non-crystalline Si3N4 with surface concentrations [NH2] = 4.3 nm⁻² and [NH] = 4.3 nm⁻², etch step (*N)2(*NH)SiF + HF(g) → (*N)(*NH)SiF2 + *NH (HF breaking the Si-N back bond (to *N)), site: Si, initial bonds: F 1.61 Å, N 1.70 Å, N 1.78 Å, N 1.82 Å, bond broken: 1.78 Å, cell area: 1.16 nm² by RPBE//r²SCAN+rVV10 (remark: not checked against measurements; one patch of a glass that a learned potential made; one site of one small amorphous model; the surface is metastable, as it has a lower form) => reaction energy (from the separated reactants to the product, at the best site found) -1.71 eV
glassy Zn2SiO4, reaction Zn-O + HF → Zn-F + H-O of one molecule with one Zn-O bond, for one 2.03 Å Zn–O bond giving a low product, where the attacked Zn has 4 O nearest neighbours and the leaving O has 1 Si and 2 Zn at 91° and 139° to the bond by r²SCAN on r²SCAN+rVV10 geometries (remark: the same calculation in r2SCAN+rVV10 missed its lab check on reaction energies; a learned potential made the glass; other bonds change too; the search is unsure in glasses with a metal; the molecule splits at another bond first; the attacked bond doesn't fully break) => reaction energy (from the free gas and the empty glass, negative if favourable) -1.58 eV
F-terminated Si(100)-(2×1), one F per dimer atom, etch step F(g) → F (on its neighbour Si), with the surface's Si-Si parted (the first reaction of F• near the Si-Si back bond of (*Ge)(*Si)SiF2; once the site has reacted with 1 F2; Ge in place of one of the site's Si neighbours), 1.18 nm² surface cell by rev-vdW-DF2//r²SCAN+rVV10 (remark: not checked against measurements) => reaction energy (from the separated reactants to the product) -3.36 eV
surface reaction cyclo[CCCH2CHCCCHCH](a) → CCH2CHCCCHCHC(a) on the Ir(100) facet by optB88-vdW//rev-vdW-DF2 (remark: not checked against measurements) => reaction energy (each species adsorbed separately) -0.79 eV